According to r2SCAN+rVV10//rev-vdW-DF2, the reaction W((CH3)3CN)* → W(CH3C(CH2)(CH3)N)* + H* on Si-terminated tetragonal WSi2(112) (remark: the same calculation in rev-vdW-DF2 missed its lab check) has a forward barrier E_a,fwd, referenced to the adsorbed reactant of 1.93 eV.